the study of doping limits (r2SCAN+rVV10, against HSE06's band edges) gives AgCuZnSiTe4 (space group I-4) an n-type dopability limit below the conduction-band minimum (CBM) of 0.76 eV and a p-type doping limit above the VBM of -0.07 eV. the study of doping limits (r2SCAN, against HSE06's band edges) predicts that beta-LiGaO2 has an n-type dopability limit below the conduction-band minimum (CBM) of -0.41 eV and a p-type doping limit above the VBM of 1.35 eV. the study of doping limits (r2SCAN+rVV10, against HSE06's band edges) gives LiIn(IO3)4 (space group P-1) an n-type dopability limit below the conduction-band minimum (CBM) of 2.04 eV and a p-type doping limit above the VBM of 2.02 eV. the study of doping limits (r2SCAN+rVV10, against HSE06's band edges) predicts that BaGe2O5 (space group Cmce) has an n-type dopability limit below the conduction-band minimum (CBM) of -0.15 eV, a p-type doping limit above the VBM of 1.13 eV and a min(n-type doping limit below CBM, p-type doping limit above VBM) of -0.15 eV. the study of doping limits (r2SCAN+rVV10, against HSE06's band edges) gives SrMg2N2 (space group P-3m1) an n-type dopability limit below the conduction-band minimum (CBM) of 0.11 eV, a p-type doping limit above the VBM of 0.32 eV and a larger of the doping-limit offsets EC − E_lim(n) and E_lim(p) − EV of 0.32 eV. the study of doping limits (r2SCAN, against HSE06's band edges) gives MgTeO4 (space group P2/c) an n-type dopability limit below the conduction-band minimum (CBM) of -0.57 eV. the study of doping limits (r2SCAN+rVV10, against HSE06's band edges) predicts that Sn4TeSe3 (space group Pm) has an n-type dopability limit below the conduction-band minimum (CBM) of 0.18 eV and a p-type doping limit above the VBM of -0.47 eV. the study of doping limits (r2SCAN+rVV10, against HSE06's band edges) predicts that Sr3Al2O6 (space group I4/mmm) has an n-type dopability limit below the conduction-band minimum (CBM) of 0.48 eV. the study of doping limits (r2SCAN+rVV10, against HSE06's band edges) predicts that InAsTe3 (space group R3m) has an n-type dopability limit below the conduction-band minimum (CBM) of 0.329 eV. the study of doping limits (r2SCAN+rVV10, against HSE06's band edges) gives In2SnTe (space group I-42d) an n-type dopability limit below the conduction-band minimum (CBM) of -0.42 eV, a p-type doping limit above the VBM of 0.09 eV and a min(n-type doping limit below CBM, p-type doping limit above VBM) of -0.42 eV. the study of doping limits (r2SCAN, against HSE06's band edges) gives Ca2NCl (space group R-3m) an n-type dopability limit below the conduction-band minimum (CBM) of -0.22 eV and a p-type doping limit above the VBM of 0.82 eV. the study of doping limits (r2SCAN, against HSE06's band edges) gives Cs2NaGaP2 (space group Ibam) an n-type dopability limit below the conduction-band minimum (CBM) of 0.28 eV, a p-type doping limit above the VBM of 0.08 eV and a larger of the doping-limit offsets EC − E_lim(n) and E_lim(p) − EV of 0.28 eV. the study of doping limits (r2SCAN, against HSE06's band edges) predicts that Ag2B2TeS3 (space group C2) has an n-type dopability limit below the conduction-band minimum (CBM) of 1.34 eV. the study of doping limits (r2SCAN, against HSE06's band edges) predicts that ZnAl2Te4 (space group I-4) has an n-type dopability limit below the conduction-band minimum (CBM) of 0.64 eV, a p-type doping limit above the VBM of 0.53 eV and a larger of the doping-limit offsets EC − E_lim(n) and E_lim(p) − EV of 0.64 eV. the study of doping limits (r2SCAN, against HSE06's band edges) gives ZnAlPSe (space group R3m) an n-type dopability limit below the conduction-band minimum (CBM) of 0.574 eV and a p-type doping limit above the VBM of 0.65 eV. the study of doping limits (r2SCAN, against HSE06's band edges) gives CuCd2InS4 (space group I-4) an n-type dopability limit below the conduction-band minimum (CBM) of -0.10 eV and a p-type doping limit above the VBM of 0.51 eV. the study of doping limits (r2SCAN, against HSE06's band edges) predicts that Zr3WN6 (space group Cmc21) has an n-type dopability limit below the conduction-band minimum (CBM) of -0.16 eV, a p-type doping limit above the VBM of 1.14 eV and a larger of the doping-limit offsets EC − E_lim(n) and E_lim(p) − EV of 1.14 eV. the study of doping limits (r2SCAN+rVV10, against HSE06's band edges) predicts that SiAsS (space group P-1) has an n-type dopability limit below the conduction-band minimum (CBM) of 0.17 eV and a p-type doping limit above the VBM of -0.37 eV. the study of doping limits (r2SCAN+rVV10, against HSE06's band edges) predicts that AgZn2AlTe4 (space group I-42m) has an n-type dopability limit below the conduction-band minimum (CBM) of 0.97 eV and a p-type doping limit above the VBM of 0.27 eV. the study of doping limits (r2SCAN, against HSE06's band edges) predicts that La3Lu2Ga3O12 garnet has an n-type dopability limit below the conduction-band minimum (CBM) of 0.02 eV and a p-type doping limit above the VBM of 0.77 eV. the study of doping limits (r2SCAN+rVV10, against HSE06's band edges) gives MgZn3Se4 (space group P-43m) an n-type dopability limit below the conduction-band minimum (CBM) of -0.05 eV, a p-type doping limit above the VBM of -0.17 eV and a min(n-type doping limit below CBM, p-type doping limit above VBM) of -0.17 eV. the study of doping limits (r2SCAN, against HSE06's band edges) gives KLaSiSe4 (space group P21) an n-type dopability limit below the conduction-band minimum (CBM) of 0.88 eV. the study of doping limits (r2SCAN, against HSE06's band edges) gives orthorhombic NaTaO3 (space group Pnma) an n-type dopability limit below the conduction-band minimum (CBM) of -0.64 eV. the study of doping limits (r2SCAN, against HSE06's band edges) predicts that CdGa2SnP4 (space group I-42m) has an n-type dopability limit below the conduction-band minimum (CBM) of 0.41 eV and a p-type doping limit above the VBM of 0.46 eV. the study of doping limits (r2SCAN+rVV10, against HSE06's band edges) predicts that CsPrZnTe3 (space group Cmcm) has an n-type dopability limit below the conduction-band minimum (CBM) of 0.24 eV, a p-type doping limit above the VBM of -0.04 eV and a larger of the doping-limit offsets EC − E_lim(n) and E_lim(p) − EV of 0.24 eV. the study of doping limits (r2SCAN, against HSE06's band edges) gives ZnScGaO4 (space group R3m) an n-type dopability limit below the conduction-band minimum (CBM) of 0.75 eV and a p-type doping limit above the VBM of 2.09 eV. the study of doping limits (r2SCAN+rVV10, against HSE06's band edges) predicts that monoclinic NiP2 has an n-type dopability limit below the conduction-band minimum (CBM) of -1.17 eV and a p-type doping limit above the VBM of -0.75 eV. the study of doping limits (r2SCAN+rVV10, against HSE06's band edges) predicts that Cu2ZnSiSe4 (space group Pmn21) has an n-type dopability limit below the conduction-band minimum (CBM) of 1.10 eV and a p-type doping limit above the VBM of 0.01 eV. the study of doping limits (r2SCAN, against HSE06's band edges) gives Cu2GeTeS2 (space group Cmc21) an n-type dopability limit below the conduction-band minimum (CBM) of 0.24 eV, a p-type doping limit above the VBM of -0.68 eV and a min(n-type doping limit below CBM, p-type doping limit above VBM) of -0.68 eV. the study of doping limits (r2SCAN+rVV10, against HSE06's band edges) predicts that Hf2(CN2)N2 (space group P-3m1) has an n-type dopability limit below the conduction-band minimum (CBM) of 0.70 eV and a p-type doping limit above the VBM of 0.61 eV. the study of doping limits (r2SCAN+rVV10, against HSE06's band edges) predicts that Ge3Te2Se (space group P-3m1) has an n-type dopability limit below the conduction-band minimum (CBM) of 0.51 eV, a p-type doping limit above the VBM of -0.78 eV and a min(n-type doping limit below CBM, p-type doping limit above VBM) of -0.78 eV. the study of doping limits (r2SCAN+rVV10, against HSE06's band edges) gives ScInTe3 (space group Cmc21) an n-type dopability limit below the conduction-band minimum (CBM) of 0.02 eV, a p-type doping limit above the VBM of -0.22 eV and a larger of the doping-limit offsets EC − E_lim(n) and E_lim(p) − EV of 0.02 eV.